Computed values

Crystal, Symmetry, Method, Mean plasma energy ħω_p [eV]
NaPd3, R-3m, "r2SCAN, from the Fermi surface", 4.16
D023-ZrGa3, I4/mmm, "r2SCAN, from the Fermi surface", 4.91
Pd3As, I-4, "r2SCAN, from the Fermi surface", 2.62
half-Heusler TiRuSb, -, "r2SCAN, from the Fermi surface", 3.46
L12 Fe3Ni, -, "r2SCAN, from the Fermi surface", 7.14
tetragonal CoGa10, P4/mmm, "r2SCAN, from the Fermi surface", 7.13
hexagonal NdPt4B, P6/mmm, "r2SCAN+rVV10, from the Fermi surface", 3.96
orthorhombic Y3Ir2Ge3, Cmcm, "r2SCAN, from the Fermi surface", 3.00
orthorhombic La3Ru2Ge3, Cmcm, "r2SCAN, from the Fermi surface", 1.89
YNiSi3, Cmmm, "r2SCAN, from the Fermi surface", 4.16
cubic NaMg2Au, Fm-3m, "r2SCAN, from the Fermi surface", 6.97
Ti2Rh6B, Fm-3m, "r2SCAN, from the Fermi surface", 4.57
hexagonal K2SrAu3Sb3, P6_3/mcm, "r2SCAN+rVV10, from the Fermi surface", 3.58
trigonal ScHfI6, P-31m, "r2SCAN+rVV10, from the Fermi surface", 1.74
tetragonal KCu2S2, I4/mmm, "r2SCAN, from the Fermi surface", 2.56
orthorhombic La3Pt, Pnma, "r2SCAN, from the Fermi surface", 2.00
beta-MoNi4, -, "r2SCAN, from the Fermi surface", 3.24
trigonal Sr2PtGaGe2, P3m1, "r2SCAN+rVV10, from the Fermi surface", 3.40
tetragonal Sr3Cu4P4F2, I4/mmm, "r2SCAN, from the Fermi surface", 2.74
orthorhombic WFeP, Pnma, "r2SCAN, from the Fermi surface", 1.83
cubic Pd2FeSn, Fm-3m, "r2SCAN, from the Fermi surface", 6.19
tetragonal Ca5Pt3, I4/mcm, "r2SCAN, from the Fermi surface", 2.67
orthorhombic LuReB2, Pnma, "r2SCAN, from the Fermi surface", 1.18
orthorhombic LiMgIn, Pnma, "r2SCAN, from the Fermi surface", 4.09
Ca3LaPd4N4, P4/mmm, "r2SCAN+rVV10, from the Fermi surface", 3.87
tetragonal ScNb4C5, I4/m, "r2SCAN, from the Fermi surface", 5.06
Rh3Pb2S2, R-3m, "r2SCAN, from the Fermi surface", 2.74
Ni3P, Pnma, "PBEsol, from the Fermi surface", 3.24
Zr3Sb, I-42m, "r2SCAN+rVV10, from the Fermi surface", 1.57
tetragonal Nb4NiSi, P4/mcc, "r2SCAN, from the Fermi surface", 2.66
YNbCo2Ge2Si2, Pmma, "r2SCAN, from the Fermi surface", 3.47
tetragonal YTe5, P4/nmm, "r2SCAN+rVV10, from the Fermi surface", 6.98